Simulation summary

* YScCS [P63mc]: PET-OMAD-S (machine-learned potential) minimum optical phonon frequency ω<sub>min</sub> at the Γ point (imaginary modes negative) 84.98 1/cm
* Ge<sub>5</sub>STe<sub>4</sub> [R-3m]: MACE-MPA-0 (machine-learned potential) minimum optical phonon frequency ω<sub>min</sub> at the Γ point (imaginary modes negative) -91.41 1/cm
* CsNa<sub>2</sub>AgO<sub>2</sub> [I4/mmm]: DFT (LDA) minimum optical phonon frequency ω<sub>min</sub> at the Γ point (imaginary modes negative) 65.12 1/cm
* CuCNS [P6<sub>3</sub>mc]: DFT-PBEsol minimum optical phonon frequency ω<sub>min</sub> at the Γ point (imaginary modes negative) 17.77 1/cm, ⟨ε<sub>∞</sub>⟩ 4.984, long-wavelength index of refraction (isotropic average) 2.232, signed birefringence (n<sub>ε</sub> − n<sub>ω</sub>) 0.590
* Ag2P2Se7 [C2/m]: MACE-MPA-0 (machine-learned potential) minimum optical phonon frequency ω<sub>min</sub> at the Γ point (imaginary modes negative) -107.7 1/cm
* Cd<sub>3</sub>In [Pm-3m], (001) biaxial strain, ε = +0.8%: WC minimum optical phonon frequency ω<sub>min</sub> at the Γ point (imaginary modes negative) 66.98 1/cm
* PbGa2 [I4/mmm]: PET-OMat-S (machine-learned potential) minimum optical phonon frequency ω<sub>min</sub> at the Γ point (imaginary modes negative) 50.59 1/cm
* BaZnBiH [P3m1]: optPBE-vdW minimum optical phonon frequency ω<sub>min</sub> at the Γ point (imaginary modes negative) 80.26 1/cm
* wurtzite CdO [P6<sub>3</sub>mc], uniaxial strain ∥ [11-20]: +2%, transverse dimensions constant: PET-OMat-S (machine-learned potential) minimum optical phonon frequency ω<sub>min</sub> at the Γ point (imaginary modes negative) 64.52 1/cm
* RbLa<sub>2</sub>TlSe<sub>4</sub> [P-6m2]: PET-OMAD-S (machine-learned potential) minimum optical phonon frequency ω<sub>min</sub> at the Γ point (imaginary modes negative) 33.51 1/cm
* C<sub>24</sub>H<sub>12</sub>B<sub>2</sub>N<sub>4</sub>S<sub>4</sub> [P-1], 2 GPa: HSE06+D3(BJ) minimum optical phonon frequency ω<sub>min</sub> at the Γ point (imaginary modes negative) 44.04 1/cm
* PbHgSe<sub>2</sub> [C2/m]: MACE-MPA-0 (machine-learned potential) minimum optical phonon frequency ω<sub>min</sub> at the Γ point (imaginary modes negative) -61.80 1/cm